First-principles data

hybrid DFT (HSE06) run on Cu1 S1 Te1 Y1 (P21/c, no. 14) finished: heat of formation = -1.39 eV atom⁻¹
DFT-PBEsol run on Al1 Ga2 P3 (C222, no. 21) finished: heat of formation = -0.46 eV atom⁻¹
DFT (r2SCAN) run on modified spinel Zn2SiO4 finished: heat of formation = -2.21 eV atom⁻¹ [experimental value: Zn2SiO4 (R-3): formation enthalpy -1643.1 kJ/mol (298 K)]
TM run on Ca1 La2 Rh1 S6 (R-3, no. 148) (remark: doubtful: it includes the strain energy of another functional's geometry) finished: heat of formation = -1.58 eV atom⁻¹
hybrid DFT (HSE06) run on Ni5 Si1 (Cmmm, no. 65) (remark: doubtful: it includes the strain energy of another functional's geometry) finished: heat of formation = -0.28 eV atom⁻¹
hybrid DFT (HSE06) run on Au2 Cu2 Sb1 Sn1 (I4mm, no. 107) (remark: doubtful: it includes the strain energy of another functional's geometry) finished: heat of formation = -0.07 eV atom⁻¹
DFT (r2SCAN) run on Al1 Ir2 W1 (P4/mmm, no. 123) finished: heat of formation = -0.66 eV atom⁻¹
hybrid DFT (HSE06) run on NaAcPb2Se3S (Imm2) finished: heat of formation = -1.27 eV atom⁻¹
DFT-PBEsol run on Au1 Ba1 Ga2 (Cmcm, no. 63) finished: heat of formation = -0.55 eV atom⁻¹
DFT (r2SCAN) run on Bi1 Br1 Cd1 Cl5 Rb1 (P1, no. 1) finished: heat of formation = -1.46 eV atom⁻¹
hybrid DFT (HSE06) run on Ga2 Mg1 Pt1 Sr1 (Imm2, no. 44) (remark: doubtful: it includes the strain energy of another functional's geometry) finished: heat of formation = -0.67 eV atom⁻¹
BEEF-vdW run on Ag1 Ga1 Hg2 S2 Se2 (Cm, no. 8) finished: heat of formation = -0.24 eV atom⁻¹
MACE-MPA-0+D3(BJ) (machine-learned potential) run on Se1 Zn1 (R3m, no. 160) finished: heat of formation = -0.69 eV atom⁻¹ [experimental value: Se1 Zn1 (F-43m): formation enthalpy -163 kJ/mol (298 K)]
MACE-MPA-0 (machine-learned potential) run on As1 O4 Tl3 (P63, no. 173) finished: heat of formation = -1.22 eV atom⁻¹
DFT (LDA) run on Br6 Sn1 Zr1 (R-3, no. 148) (remark: doubtful: it includes the strain energy of another functional's geometry) finished: heat of formation = -1.43 eV atom⁻¹
optB86b-vdW run on Br6 In1 Rh1 (C2, no. 5), two-dimensional crystal, 1L (remark: doubtful: it includes the strain energy of another functional's geometry) finished: heat of formation = -0.85 eV atom⁻¹